Ga7AlN4P4 (space group P3m1) was studied in TASK, where its calculated band gap equals 0.0 eV.
Within r²SCAN, monoclinic Cd₂Ti₂SnO₈ (space group #12) is found to have a calculated smallest direct gap of 3.329 eV.
tetragonal Ru₆SiSb (space group #123) was studied in GGA-PBEsol, where its calculated band gap equals 0.0 eV.
Within r2SCAN+D3(BJ), Pb4H6Cl10Si4 (space group P-1) (-2.4% uniaxial strain along [100]) is found to have a calculated smallest direct gap of 2.500 eV.
BaMoF6 (space group R-3) was studied in r²SCAN, where its spin polarisation near the Fermi level equals 100 % and its largest spin moment on one atom equals 1.742 μB.
WIr5 (space group Amm2) was studied in PET-MAD-S 1.6 (machine-learned potential), where its lowest optical phonon at the zone centre (negative if imaginary) equals 75.37 cm⁻¹.
orthorhombic HfMoW₂Si₄ (space group #47) was studied in vdW-DF-cx, where its density of states within about 0.2 eV of the Fermi level equals 0.595 states/eV per atom.
Within PBEsol+DMFT, rhombohedral Mo₃Co₃Al₂ (space group #155) is found to have a largest lasting moment of a d shell in the paramagnet of 0.191 μB, a largest instantaneous moment of a d shell of 1.762 μB and a mass enhancement of the quasiparticles of 1.299.
GaAl3P2As2 (space group C2) was studied in HSE, where its volume equals 22 Å³/atom.
triclinic C₆H₁₇PN₂O₅ (space group #2) was studied in r2SCAN+D3(BJ), where its formation energy equals -0.6 eV/atom.
monoclinic VTi₅C₆ (space group #12) (+1.5% isotropic strain within the (100) plane) was studied in GFN1-xTB (tight binding), where its volume equals 10 Å³/atom.
rhombohedral Mg₂HfAsO₆ (space group #146) was studied in SevenNet-0 (machine-learned potential), where its elastic constant C44 equals 44.97 GPa, its Poisson's ratio (Hill average) equals 0.251, its longitudinal speed of sound in a polycrystal equals 5.404 km/s, its transverse speed of sound in a polycrystal equals 3.116 km/s and its elastic Debye temperature equals 453.1 K.
Within TM, Fe6O (space group P-31m) is found to have a volume of 11 Å³/atom.
Within r2SCAN-L, hexagonal Hf₄InC₂Sb (space group #187) (under 5 GPa pressure) (remark: doubtful: the average over energy may be far from the value at the Fermi level itself, and can even change the other way) is found to have a density of states within about 0.2 eV of the Fermi level of 0.350 states/eV per atom.
orthorhombic Hf₂GaSi₂ (space group #71) was studied in SCAN+rVV10 (remark: doubtful: it includes the strain energy of another functional's geometry), where its formation energy equals -0.6 eV/atom.
Within LDA, CeIrSn3 (space group I4mm) (on the lattice of CeIrGe3) is found to have a density of states within about 0.2 eV of the Fermi level of 1.811 states/eV per atom, a spin polarisation near the Fermi level of 47.01 % and a largest spin moment on one atom of 0.338 μB.